Simulation summary

MoIr2, (001)-oriented slab, ~11 Å slab cut parallel to {0001} of the hexagonal parent structure, with Ni occupying the outermost Ir sites / GGA-PBEsol / average nearest-neighbor distance 2.585 Å / vertical distance between the top and bottom atoms 8.411 Å / nearest-neighbour distance from a substitution site to the rest of the slab 2.531 Å
Mg3Cd3Se2Te4 [P3m1], In substituting for Cd (site 1 of 3), 1 in 9 / WC (remark: doubtful) / net magnetic moment of the simulation cell (spin only) 0.322 μ_B / maximum spin magnetic moment on a single atom 0.048 μ_B
La3Ga2Ge4, (001)-oriented slab, slab thickness of about 8 Å, indexed in the ordered cell, Ga atoms nearest the surface replaced with In / HSE / mean density of states in a window of roughly ±0.2 eV centred on EF 0.407 states/eV per atom
Ag, (311)-oriented slab, t ≈ 10 Å, outermost Ag atoms replaced with Pt / r²SCAN / mean density of states in a window of roughly ±0.2 eV centred on EF 0.409 states/eV per atom
FeB-type ZrGe, Ta(Zr) defect, substitution level 1/16 / AM05 (remark: doubtful: it includes the strain energy of another functional's geometry) / substitution energy E_sub 1.62 eV
hexagonal BaCuSb [P6_3/mmc] / N12-SX (remark: doubtful: the gap is so narrow that the bands may be crossed or inverted) / theoretical Eg^dir 0.566 eV
tetragonal Mg14InSn [P4/mmm], neutral N(i) defect, 32-atom supercell / GGA-PBEsol / mean density of states in a window of roughly ±0.4 eV centred on EF 0.405 states/eV per atom
trigonal Hf2SnS6 [P-31m], nanosheet, N = 3 layers / HSE12s / theoretical VBM–CBM gap 1.63 eV
trigonal GeBiTe3 [P-31m], Sn(Bi) defect, substitution level 1/6 / HSE06+D3(BJ) / theoretical largest energy gap near the Fermi level 0.465 eV / theoretical HOMO-LUMO gap 0.000 eV
orthorhombic InAl3As2Sb2 [Cmm2] / SCAN+rVV10 / theoretical largest energy gap near the Fermi level 0.735 eV / theoretical HOMO-LUMO gap 0.735 eV
CaTi2O4 [Cmcm], Te substituting for Ti, 1 in 12 / GGA-PBEsol / substitution energy E_sub 6.42 eV
trigonal Rb3RhCl6 [P-3m1] / DFT-LDA (remark: doubtful: it includes the strain energy of another functional's geometry) / E_form -1.62 eV per atom